m-HfO2, Y–H defect pair (Y_{Hf}–H_{i}), net spin 1 μB at charge -1 and 0 μB at charge -2, in a metastable form at charge -1 | DFT-r2SCAN (remark: one charge is never the lowest (negative U); the pair isn't bound at some charges; the host also self-traps holes; such energies were too low in their lab check) | Eem for hole capture at q = -2 (vertical, if radiative) 0.62 eV | optical ionization energy (vertical) for hole detrapping from charge -1 4.07 eV
Si, As–N defect pair (As_{Si}–N_{i}), net spin 1 μB at charge +1 and 0 μB at charge 0 | DD-r²SCAN (remark: one charge is never the lowest (negative U); such values missed their lab check) | vertical optical emission energy, conduction band to defect, charge +1 before capture 0.63 eV | optical ionization energy (vertical) for hole detrapping from charge +1 0.52 eV
AlN, Pt replacing Al (Pt_{Al}), net spin 3 μB at charge 0 and 2 μB at charge -1 | DFT-r2SCAN (remark: such energies were too low in their lab check) | vertical optical emission energy, conduction band to defect, charge 0 before capture 1.93 eV | vertical optical transition energy for electron ionization at q = -1 3.17 eV | Eem for hole capture at q = -1 (vertical, if radiative) 1.73 eV | optical ionization energy (vertical) for hole detrapping from charge 0 2.98 eV
sinoite (Si2N2O), Cr replacing Si (Cr_{Si}), net spin 1 μB at charge +1 and 2 μB at charge 0 | HISS (remark: such values missed their lab check) | vertical optical emission energy, conduction band to defect, charge +1 before capture 5.71 eV | optical ionization energy (vertical) for hole detrapping from charge +1 1.72 eV
CdTe, Nb replacing Cd (Nb_{Cd}), net spin 1 μB at charge +2 and 2 μB at charge +1 | DFT-HSE06 (remark: such energies were too low in their lab check) | vertical optical emission energy, conduction band to defect, charge +2 before capture 1.13 eV | optical ionization energy (vertical) for hole detrapping from charge +2 0.38 eV
cubic Y2O3 (Ia-3), Co replacing Y (Co_{Y}), on the Y site with 6 O neighbours at a mean 2.28 Å, net spin 4 μB at charge 0 and 3 μB at charge -1 | DFT-r2SCAN (remark: the host also self-traps holes; such energies were too low in their lab check) | Eem for hole capture at q = -1 (vertical, if radiative) 0.82 eV | optical ionization energy (vertical) for hole detrapping from charge 0 2.79 eV
quartz (SiO2) (P3221), S–H defect pair (S_{O}–H_{i}), net spin 1 μB at charge 0 and 0 μB at charge -1, in a metastable form at charge 0 | HISS (remark: one charge is never the lowest (negative U); such values missed their lab check) | vertical optical emission energy, conduction band to defect, charge 0 before capture 2.78 eV | vertical optical transition energy for electron ionization at q = -1 5.59 eV | Eem for hole capture at q = -1 (vertical, if radiative) 3.38 eV | optical ionization energy (vertical) for hole detrapping from charge 0 6.19 eV
rutile TiO2, Ir replacing Ti (Ir_{Ti}), net spin 1 μB at charge 0 and 0 μB at charge -1 | DFT-r2SCAN (remark: depends on the cell's size; such energies were too low in their lab check) | vertical optical emission energy, conduction band to defect, charge 0 before capture 0.46 eV | vertical optical transition energy for electron ionization at q = -1 1.52 eV
β-Ga2O3 (C2/m), Co on Ga's site, on the Ga site with 6 O neighbours at a mean 2.00 Å, net spin 1 μB at charge +1 and 0 μB at charge 0 | DFT-r2SCAN (remark: the spin is unsure; a lower electronic state was found; such energies were too low in their lab check) | vertical optical emission energy, conduction band to defect, charge +1 before capture 1.74 eV | vertical optical transition energy for electron ionization at q = 0 2.99 eV
4H-SiC, complex formed by vanadium replacing Si and a vacancy on the C sublattice, on the hexagonal site of C and the hexagonal site of Si, net spin 0 μB at charge -1 and 1 μB at charge -2, in a metastable form at charge -2 | DFT-HSE06 (remark: such energies were too low in their lab check) | vertical optical emission energy, conduction band to defect, charge -1 before capture 0.16 eV | vertical optical transition energy for electron ionization at q = -2 0.76 eV | Eem for hole capture at q = -2 (vertical, if radiative) 2.38 eV | optical ionization energy (vertical) for hole detrapping from charge -1 2.98 eV
BN (F-43m), N self-interstitial (N_{i}), net spin 1 μB at charge 0 and 0 μB at charge -1 | DD-r²SCAN (remark: such values missed their lab check) | vertical optical emission energy, conduction band to defect, charge 0 before capture 2.21 eV | vertical optical transition energy for electron ionization at q = -1 3.60 eV | Eem for hole capture at q = -1 (vertical, if radiative) 3.08 eV | optical ionization energy (vertical) for hole detrapping from charge 0 4.47 eV
sapphire (Al2O3), Pb replacing Al (Pb_{Al}), net spin 1 μB at charge 0 and 0 μB at charge -1 | HISS (remark: such values missed their lab check) | vertical optical emission energy, conduction band to defect, charge 0 before capture 3.04 eV | vertical optical transition energy for electron ionization at q = -1 5.89 eV | Eem for hole capture at q = -1 (vertical, if radiative) 3.55 eV | optical ionization energy (vertical) for hole detrapping from charge 0 6.41 eV
rutile SnO2 (P42/mnm), Mo replacing Sn (Mo_{Sn}), net spin 1 μB at charge +1 and 2 μB at charge 0 | DD-r²SCAN (remark: such values missed their lab check) | vertical optical emission energy, conduction band to defect, charge +1 before capture 0.10 eV | vertical optical transition energy for electron ionization at q = 0 1.89 eV | Eem for hole capture at q = 0 (vertical, if radiative) 2.10 eV | optical ionization energy (vertical) for hole detrapping from charge +1 3.89 eV
hexagonal La2O3 (P-3m1), Ti on La's site, net spin 1 μB at charge +2 and 0 μB at charge +1 | DFT-r2SCAN (remark: one charge would lose its carrier to a band; such energies were too low in their lab check) | vertical optical emission energy, conduction band to defect, charge +2 before capture 3.42 eV
cubic diamond (C), Se on a lattice site (Se_{C}), net spin 0 μB at charge 0 and 1 μB at charge -1, in a metastable form at charge 0 | DD-r²SCAN (remark: such values missed their lab check) | vertical optical emission energy, conduction band to defect, charge 0 before capture 0.06 eV | vertical optical transition energy for electron ionization at q = -1 0.54 eV | Eem for hole capture at q = -1 (vertical, if radiative) 5.05 eV | optical ionization energy (vertical) for hole detrapping from charge 0 5.53 eV
InP, Rh replacing In (Rh_{In}), net spin 0 μB at charge +2 and 1 μB at charge +1 | DFT-HSE06 (remark: such energies were too low in their lab check) | vertical optical emission energy, conduction band to defect, charge +2 before capture 1.01 eV | optical ionization energy (vertical) for hole detrapping from charge +2 0.33 eV